First-principles data

YO(NO3) [Pcca], at 300 K by r²SCAN+rVV10 → median velocity of phonons carrying heat along the best-conducting direction 2.4 km s⁻¹, median lifetime of heat-carrying phonons along the direction of highest thermal conductivity 2.3 ps
monoclinic BaAu2(SO4)4 [C2/m], at a temperature of 300 K by r2SCAN meta-GGA → median velocity of phonons carrying heat along the best-conducting direction 1.7 km s⁻¹, median lifetime of heat-carrying phonons along the direction of highest thermal conductivity 5.0 ps
orthorhombic strontium metaborate [Pbcn], at a temperature of 300 K by r2SCAN meta-GGA → median group velocity of heat-carrying phonons along the direction of lowest thermal conductivity 2.0 km s⁻¹, median τ of heat-carrying phonons along the direction of lowest κ 10 ps
monoclinic GeOSe [P21/c], at a temperature of 300 K by r²SCAN+rVV10 → median group velocity of heat-carrying phonons along the direction of lowest thermal conductivity 1.0 km s⁻¹, median τ of heat-carrying phonons along the direction of lowest κ 12 ps
orthorhombic AgP2O6 [Cmcm], at a temperature of 600 K by r2SCAN meta-GGA → median velocity of phonons carrying heat along the best-conducting direction 3.1 km s⁻¹, median lifetime of heat-carrying phonons along the direction of highest thermal conductivity 0.50 ps
orthorhombic KVO2(SO4) [P212121], at a temperature of 300 K by r2SCAN meta-GGA → median group velocity of heat-carrying phonons along the direction of lowest thermal conductivity 1.1 km s⁻¹
tetragonal germanium oxide [I-4m2], at a temperature of 300 K by r2SCAN meta-GGA → median velocity of phonons carrying heat along the best-conducting direction 2.5 km s⁻¹
O-form phosphorus(V) oxide, at a temperature of 300 K by r2SCAN meta-GGA → median group velocity of heat-carrying phonons along the direction of lowest thermal conductivity 1.8 km s⁻¹
monoclinic La2(CN2)3 [C2/m], at a temperature of 300 K by r2SCAN meta-GGA → median group velocity of heat-carrying phonons along the direction of lowest thermal conductivity 1.8 km s⁻¹, median τ of heat-carrying phonons along the direction of lowest κ 11 ps
SrGaH5 [Pnma], at 300 K by r2SCAN meta-GGA → median velocity of phonons carrying heat along the best-conducting direction 1.8 km s⁻¹, median lifetime of heat-carrying phonons along the direction of highest thermal conductivity 4.3 ps
monoclinic manganese disulfate [C2/m], at a temperature of 300 K by r²SCAN+U+rVV10 → median velocity of phonons carrying heat along the best-conducting direction 4.2 km s⁻¹, median lifetime of heat-carrying phonons along the direction of highest thermal conductivity 3.2 ps
trigonal Cs2PtTeO6 [P-3m1], at a temperature of 300 K by r2SCAN meta-GGA → median velocity of phonons carrying heat along the best-conducting direction 7.4 km s⁻¹, median lifetime of heat-carrying phonons along the direction of highest thermal conductivity 5.4 ps